{"formula": "tetragonal (P42/nmc) ZrO2 with Ge on 6.25% of the cation sites, with the dopants filling adjacent cation planes in turn, normal to the polar phase's b axis", "case": "stress-free, Zr30Ge2O64 cell", "xc": "DFT-r2SCAN", "remark": "the same calculation in r2SCAN+rVV10 missed its lab check", "average clamped static dielectric constant": 40.1, "smallest principal component of the clamped static dielectric tensor": 19.9, "intermediate principal component of the static permittivity tensor (clamped)": 47.8, "maximum principal value of the clamped static dielectric tensor (constant strain)": 52.6}
{"formula": "tetragonal (P42/nmc) phase of ZrO2 doped with Mg on 3.12% of cation sites, with 1.56% of the O sites vacant for charge compensation", "case": "εxx = εyy = -2% referred to the polar phase's (111) plane, this phase's own lowest-energy orientation, one SQS realization, Zr31MgO63", "xc": "DFT-r2SCAN", "remark": "the same calculation in r2SCAN+rVV10 missed its lab check", "average clamped static dielectric constant": 52.1, "static relative permittivity perpendicular to the film plane, strain held fixed, 4-fold axis inclined about 55° to the normal": 73.8, "smallest principal component of the clamped static dielectric tensor": 18.8, "intermediate principal component of the static permittivity tensor (clamped)": 41.4, "maximum principal value of the clamped static dielectric tensor (constant strain)": 96.2}
{"formula": "polar orthorhombic (Pca21) HfO2 with Sn on 6.25% of the cation sites", "case": "(001) film at +2% biaxial strain, one quasi-random Hf30Sn2O64 cell", "xc": "DFT-r2SCAN", "remark": "not checked against measurements", "average clamped static dielectric constant": 24.3, "out-of-plane static dielectric constant at fixed strain": 25.5, "mean optical dielectric constant": 4.67, "κ along the long axis a (static, fixed strain)": 19.3, "strain-clamped static dielectric constant εbb": 28.1, "static dielectric constant along the polar c axis at fixed strain": 25.5}
{"formula": "rutile-phase TiO2 containing 2 La in place of Ti and 1 vacant O site per 8 formula units", "case": "lowest-energy configuration sampled, (110) thin film at -2% biaxial epitaxial strain, space group P1, axes referred to ideal rutile with a ≤ b, monodomain at 0 K and constant strain", "xc": "DFT (LDA)", "remark": "the same calculation in r2SCAN+rVV10 missed its lab check; the rutile cell is probably only metastable; the rutile cell is partly reconstructed; for one orientation of the dopants; undoped rutile TiO2 comes out much too soft", "Tr(ε_static)/3": 23.7, "static dielectric constant perpendicular to the film": 13.4, "εs along a": 19.9, "b-axis static k value": 20.3, "εc(0)": 30.8}
{"formula": "rutile-phase TiO2 containing 2 Al in place of Ti and 1 vacant O site per 16 formula units", "case": "lowest-energy configuration found, (110) film under +2% biaxial strain, space group Cm, ideal rutile axes with a ≤ b, single domain at 0 K and constant strain", "xc": "DFT (LDA)", "remark": "the same calculation in r2SCAN+rVV10 missed its lab check; the rutile cell can't hold a distortion that may lower it; for one orientation of the dopants; the cell is polar, so this may be a frozen ferroelectric's response; undoped rutile TiO2 comes out much too soft", "Tr(ε_static)/3": 220, "static dielectric constant perpendicular to the film": 48.3, "εs along a": 242, "b-axis static k value": 242, "εc(0)": 176}
{"formula": "monoclinic (P21/c) ZrO2 with Gd on 12.5% of the cation sites and compensating vacancies on 3.12% of the O sites", "case": "clamped to the polar phase's (001) plane at -2% biaxial strain, in its own lowest orientation, one quasi-random Zr28Gd4O62 cell", "xc": "DFT-r2SCAN", "remark": "not checked against measurements", "average clamped static dielectric constant": 19.2, "clamped static out-of-plane κ for the long axis along the film normal and the 2-fold axis in the film plane": 16.9, "mean optical dielectric constant": 4.74, "smallest principal component of the clamped static dielectric tensor": 16.7, "intermediate principal component of the static permittivity tensor (clamped)": 19.9, "maximum principal value of the clamped static dielectric tensor (constant strain)": 20.9}
{"formula": "tetragonal (P42/nmc) phase of ZrO2 doped with Lu on 6.25% of cation sites, with 1.56% of the O sites vacant for charge compensation", "case": "εxx = εyy = +2% referred to the polar phase's (111) plane, this phase's own lowest-energy orientation, one SQS realization, Zr30Lu2O63", "xc": "DFT-r2SCAN", "remark": "the same calculation in r2SCAN+rVV10 missed its lab check; the tetragonal cell is distorted, and is tetragonal only on average", "average clamped static dielectric constant": 60.4, "static relative permittivity perpendicular to the film plane, strain held fixed, 4-fold axis inclined about 55° to the normal": 30.6, "smallest principal component of the clamped static dielectric tensor": 21.5, "intermediate principal component of the static permittivity tensor (clamped)": 42.3, "maximum principal value of the clamped static dielectric tensor (constant strain)": 117.4}
{"formula": "ZrO2:Ti (12.5 cat%) in the monoclinic P21/c phase", "case": "εxx = εyy = 0% referred to the polar phase's (111) plane, this phase's own lowest-energy orientation, one SQS realization, Zr28Ti4O64", "xc": "r2SCAN+rVV10", "remark": "not checked against measurements; the monoclinic phase is strongly distorted", "average clamped static dielectric constant": 30.6, "static relative permittivity perpendicular to the film, strain fixed, long axis ~55° and twofold axis ~55° from the normal, normal in its acute angle": 27.9, "mean optical dielectric constant": 5.05, "smallest principal component of the clamped static dielectric tensor": 18.5, "intermediate principal component of the static permittivity tensor (clamped)": 31.1, "maximum principal value of the clamped static dielectric tensor (constant strain)": 42.1}
{"formula": "ZrO2 in the tetragonal P42/nmc structure with Ta replacing 6.25% of the cations and N replacing 3.12% of the anions", "case": "fully relaxed, single Zr30Ta2O62N2 SQS", "xc": "DFT-r2SCAN", "remark": "the same calculation in r2SCAN+rVV10 missed its lab check", "average clamped static dielectric constant": 52.2, "smallest principal component of the clamped static dielectric tensor": 19.1, "intermediate principal component of the static permittivity tensor (clamped)": 65.6, "maximum principal value of the clamped static dielectric tensor (constant strain)": 71.8}
{"formula": "tetragonal (P42/nmc) phase of HfO2 doped with Pr on 12.5% of cation sites, with 3.12% of the O sites vacant for charge compensation", "case": "fully relaxed, single Hf28Pr4O62 SQS", "xc": "DFT-PBEsol", "remark": "the same calculation in r2SCAN+rVV10 missed its lab check; the tetragonal cell is distorted, and is tetragonal only on average; the cell is held, and may deform if free", "average clamped static dielectric constant": 39.8, "smallest principal component of the clamped static dielectric tensor": 25.8, "intermediate principal component of the static permittivity tensor (clamped)": 43.2, "maximum principal value of the clamped static dielectric tensor (constant strain)": 50.5}
{"formula": "polar orthorhombic (Pca21) HfO2 with Y on 6.25% of the cation sites, Sc on 6.25% of the cation sites and compensating vacancies on 3.12% of the O sites", "case": "stress-free, one quasi-random Hf28Y2Sc2O62 cell", "xc": "r2SCAN+rVV10", "average clamped static dielectric constant": 21.0, "κ along the long axis a (static, fixed strain)": 18.8, "strain-clamped static dielectric constant εbb": 21.5, "static dielectric constant along the polar c axis at fixed strain": 22.8}
{"formula": "polar orthorhombic (Pca21) Hf0.5Zr0.5O2 with Mg on 3.12% of the cation sites and compensating vacancies on 1.56% of the O sites", "case": "(001) growth plane, +2% biaxial strain, disorder represented by a single quasi-random Zr16Hf15MgO63 supercell", "xc": "DFT-PBEsol", "remark": "not checked against measurements", "average clamped static dielectric constant": 26.6, "out-of-plane static dielectric constant at fixed strain": 27.2, "mean optical dielectric constant": 5.24, "κ along the long axis a (static, fixed strain)": 22.3, "strain-clamped static dielectric constant εbb": 30.2, "static dielectric constant along the polar c axis at fixed strain": 27.2}
{"formula": "polar orthorhombic (Pca21) HfO2 with Ba on 3.12% of the cation sites and compensating vacancies on 1.56% of the O sites", "case": "(111) growth plane, +1% biaxial strain, disorder represented by a single quasi-random Hf31BaO63 supercell", "xc": "r2SCAN+rVV10", "remark": "not checked against measurements", "average clamped static dielectric constant": 22.1, "out-of-plane static dielectric constant at fixed strain": 21.4, "mean optical dielectric constant": 4.70, "κ along the long axis a (static, fixed strain)": 19.8, "strain-clamped static dielectric constant εbb": 23.4, "static dielectric constant along the polar c axis at fixed strain": 23.2}
{"formula": "Ca-substituted perovskite SrTiO3 (4 Ca on Sr sites per 8 formula units)", "case": "one quasi-random cell, (110) film clamped to the lattice of SrRuO3, space group P1, pseudocubic axes a ≤ b, single domain at 0 K and fixed strain", "xc": "r2SCAN+rVV10 with PBEsol's Born charges and ε∞", "remark": "this method missed its lab check; the perovskite cell's tilts and polarity may come from its cation order; functionals give different space groups; for one orientation of the dopants; the cell is polar, so this may be a frozen ferroelectric's response; omits the quantum motion that keeps real SrTiO3 non-polar", "Tr(ε_static)/3": 454, "static dielectric constant perpendicular to the film": 130, "εs along a": 212, "b-axis static k value": 43.0, "εc(0)": 1110}
{"formula": "tetragonal (P42/nmc) phase of ZrO2 doped with Co on 3.12% of cation sites, with 1.56% of the O sites vacant for charge compensation", "case": "fully relaxed, single Zr31CoO63 SQS", "xc": "DFT-PBEsol", "remark": "the same calculation in r2SCAN+rVV10 missed its lab check", "average clamped static dielectric constant": 50.3, "smallest principal component of the clamped static dielectric tensor": 20.6, "intermediate principal component of the static permittivity tensor (clamped)": 64.0, "maximum principal value of the clamped static dielectric tensor (constant strain)": 66.3}
{"formula": "monoclinic (P21/c) HfO2 with Mo on 6.25% of the cation sites and compensating vacancies on 3.12% of the cation sites", "case": "stress-free, one quasi-random Hf29Mo2O64 cell", "xc": "r2SCAN+rVV10", "average clamped static dielectric constant": 18.4, "smallest principal component of the clamped static dielectric tensor": 15.8, "intermediate principal component of the static permittivity tensor (clamped)": 19.3, "maximum principal value of the clamped static dielectric tensor (constant strain)": 20.0}